HSE06 ΔSCF on r²SCAN+rVV10 geometries run on α-cristobalite SiO2(101) surface with 4.9 single silanol groups per nm², O atom (in C9H24HfN3O3; bonded to O and C; accepting 2 H bonds from O) of the adsorbed product of the step O-Hf(NEtMe)3* + O3 → O-Hf(NEtMe)2(NMeCHMe-OOOH)* (earlier: Hf(NEtMe)4 binds at O-H and loses NEtMe as HNEtMe), surface coverage 0.61 nm⁻² (remark: its lab check passed, but had no case like this; the product may have lower forms; less sure, as electrons probably drifted into a level that the hole pulls down) finished: core-level O 1s binding energy (from the vacuum level of the adsorbate-free surface, calibrated to one measured line) = 538.52 eV, core-level O 1s binding-energy shift (relative to the substrate's own line) = 0.56 eV